Simulation summary

Crystal  Space group  Method  Remark  Energy of mixing from CoFe and CoAl in the Pm-3m structure [meV/atom]
Co3Al2Fe  P-3m1, trigonal  DFT (PBE)  doubtful: it includes the strain energy of another functional's geometry  -6.222